First-principles data

amorphous InGaZnO₄, In atom (neighbours O at 2.15, 2.21, 2.22 and 2.25 Å; H at 2.09 Å; nearest metal Zn at 2.97 Å; 1.85 Å from the defect) with the most spin in its sphere at an O vacancy holding one H (charge 0; as H on metal; the missing O was bonded to 1 In, 1 Ga and 1 Zn; nearest metals In at 1.9 Å, Zn at 2.0 Å, Ga at 2.3 Å, In at 2.8 Å and In at 3.5 Å) by r2SCAN (remark: a learned potential made the glass; it may ionize in a larger cell; this form is never the stable one in HSE06) -> local s spin magnetization inside the PAW sphere 0.101 electrons, α minus β p-electron population in the atom's PAW sphere 0.045 electrons, atomic d spin population ρd within the PAW radius 0.006 electrons
amorphous In-Ga-Zn oxide (In:Ga:Zn = 1:3:6), Ga atom (neighbours O at 1.85, 1.88 and 1.90 Å; nearest metal In at 3.06 Å; 2.57 Å from the defect) with the most spin in its sphere at an O vacancy holding one H (charge 0; as H on metal; the missing O was bonded to 2 In, 1 Ga and 1 Zn; nearest metals In at 1.9 Å, Zn at 2.0 Å, Ga at 2.6 Å, In at 2.6 Å and Zn at 3.0 Å) by LAK on r2SCAN geometries (remark: a learned potential made the glass; this form is never the stable one in HSE06) -> local s spin magnetization inside the PAW sphere 0.138 electrons, α minus β p-electron population in the atom's PAW sphere 0.117 electrons, atomic d spin population ρd within the PAW radius 0.001 electrons
amorphous Ga₂O₃, H atom (neighbours Ga at 1.75 Å (which has 4 O); nearest O at 2.03 and 2.21 Å) at interstitial H (charge 0; as H on metal; nearest metals Ga at 1.8 Å, Ga at 2.2 Å, Ga at 2.6 Å, Ga at 2.8 Å and Ga at 3.4 Å) by r2SCAN (remark: a learned potential made the glass; this form is never the stable one in HSE06) -> local s spin magnetization inside the PAW sphere 0.242 electrons
amorphous InGaZnO_x (In/Ga/Zn molar ratio 5/1/6), O atom (neighbours In at 2.23 Å (which has 6 O), In at 2.36 Å (6 O), Zn at 2.38 Å (5 O), In at 2.39 Å (4 O), In at 2.40 Å (6 O); 2.5 Å from the defect) at an O vacancy (charge +1; the missing O was bonded to 2 In and 2 Zn; nearest metals In at 1.7 Å, In at 2.1 Å, Zn at 2.4 Å, Zn at 2.7 Å and Zn at 2.9 Å) by LAK on r2SCAN geometries (remark: a learned potential made the glass; it may ionize in a larger cell; this form is never the stable one in HSE06) -> local s spin magnetization inside the PAW sphere 0.005 electrons, α minus β p-electron population in the atom's PAW sphere 0.066 electrons
amorphous InGaZnO_x (In/Ga/Zn molar ratio 1/1/2), H atom (neighbours Zn at 1.69 Å (which has 3 O), Zn at 1.75 Å (4 O); nearest O at 2.57 and 2.82 Å) at an O vacancy holding one H (charge 0; as H on metal; the missing O was bonded to 1 In and 2 Zn; nearest metals In at 1.6 Å, Zn at 2.2 Å, Zn at 2.4 Å, Zn at 3.1 Å and Ga at 3.4 Å) by HSE06 on r2SCAN geometries (remark: a learned potential made the glass; it may ionize in a larger cell; this form is never the stable one in HSE06) -> local s spin magnetization inside the PAW sphere 0.003 electrons